First-principles data

* LiAlO2 (I-42d): r²SCAN+D3(BJ) E_form -2.97 eV atom⁻¹; vs measured: LiAlO2 (phase not stated): formation enthalpy -1188.7 kJ/mol (298 K)
* Zr2Ta2CN (P2/m): SevenNet-0 (machine-learned potential) E_form -0.93 eV atom⁻¹
* NiPtSb2 (P-3m1): LDA E_form -0.39 eV atom⁻¹
* CuAgIn2S4 (I-4): GGA-PBEsol E_form -0.47 eV atom⁻¹
* TaRu3Si2 (P4/mmm): LDA (remark: doubtful: it includes the strain energy of another functional's geometry) E_form -0.59 eV atom⁻¹
* ordered NbAs0.5P0.5 (Pmc21): PET-OMAD-S (machine-learned potential) E_form -0.78 eV atom⁻¹
* Ti3HfAl2C2 (P3m1): vdW-DF-cx E_form -0.74 eV atom⁻¹
* ordered W0.75Mo0.25N (P3m1): vdW-DF2 (remark: doubtful: it includes the strain energy of another functional's geometry) E_form -0.23 eV atom⁻¹
* KBa2PO (P4/mmm): BLYP+D3 E_form -1.72 eV atom⁻¹
* Sr2AuSb (Fm-3m): TPSS E_form -0.93 eV atom⁻¹
* CaAl2Bi2 (R-3m): HSE06 E_form -0.33 eV atom⁻¹
* ordered In0.5Ga0.5Se (R3m): r²SCAN+D3(BJ) E_form -0.65 eV atom⁻¹